Computed values

Task: estimate the r2SCAN result for MgPd2In in P4/mmm.
Answer: electrons per atom (filled shells, Pd 4d) 9.5, band centre from the Fermi level (filled shells, Pd 4d) -3.26 eV, electrons per atom (filled shells, In 5s) 1.1, band centre from the Fermi level (filled shells, In 5s) -6.63 eV, electrons per atom (filled shells, In 5p) 2.5 and band centre from the Fermi level (filled shells, In 5p) -3.45 eV

Q: What does r2SCAN give for Ti₂Pt₉Sb in P4/mmm, #123?
A: The states at the Fermi level is 0.59 per eV per atom.

Q: What does r2SCAN give for CoZn₄ in I4/m, #87?
A: The interband ε2 (0.5 eV) is 29, the interband ε2 (0.75 eV) is 33, the interband ε2 (1 eV) is 26, the interband ε2 (1.25 eV) is 30, the interband ε2 (1.5 eV) is 39 and the interband ε2 (2 eV) is 30.

Q: What does r2SCAN+rVV10 give for Rb3AuTe2 in R-3c?
A: The mean electron mass is 0.36 electron masses.

Q: What does r2SCAN give for ScRuP in P6̄2m, #189?
A: The mean Bader charge (Sc) is 1.61 e, the mean Bader charge (Ru) is -0.48 e and the mean Bader charge (P) is -1.13 e.

Q: What does r2SCAN+rVV10 give for VTeSe in C2/m?
A: The largest spin moment within a sphere is 1.42 μB.

Task: estimate the r2SCAN+rVV10 result for EuHI in P4/nmm, #129.
Answer: volume 24.6 Å³ per atom

Task: estimate the r2SCAN result for Ca₂Ir₂Zn₃ in C2/m, #12.
Answer: mean Bader charge (Ca) 1.36 e, mean Bader charge (Ir) -1.47 e and mean Bader charge (Zn) 0.07 e

Task: estimate the r2SCAN+rVV10 result for KAgPuCl₆ in P3̄1c, #163.
Answer: electron density of states mass 20 m_e, effective density of conduction states at 300 K 2.2e+21 per cm³, distance to the next conduction band of its spin 0.00 eV, hole mass 28 m_e, hole density of states mass 20 m_e and effective density of valence states at 300 K 2.3e+21 per cm³

Task: estimate the r2SCAN result for Th₄PaO₁₀ in I4/m, #87.
Answer: electron mass (in the ab plane) 4.5 m_e and electron mass (along c) 2.7 m_e

Task: estimate the r2SCAN result for CsOsTaO₆ in Imma, #74.
Answer: field gradient Vzz (Cs) -0.70 ×10²¹ V/m², field gradient's asymmetry (Cs) 0.34, quadrupole coupling size (Cs) 0.058 MHz, highest NQR line (Cs) 0.012 MHz, field gradient Vzz (Ta) -13.5 ×10²¹ V/m² and field gradient's asymmetry (Ta) 0.74

Task: estimate the r2SCAN+U result for KCrP₂O₇ in P2₁/c, #14.
Answer: electron mass (along b) 29 m_e

Task: estimate the r2SCAN+rVV10 result for InSn2Bi in R3m.
Answer: energy of formation 0.11 eV per atom

Task: estimate the r2SCAN result for Sc2Sb in I4/mmm.
Answer: resistivity times mean free path along worst axis 26.7 ×10⁻¹⁶ Ω m² and spin polarisation of current 16 %

Task: estimate the r2SCAN result for Ba₂NF in R3̄m, #166.
Answer: distance to the next valence band 0.10 eV

Q: What does r2SCAN give for CoSbS₂ in R3̄m, #166?
A: The width of hyperbolic range is 0.59 eV and the mean interband ε2 from 800 to 2500 nm is 12.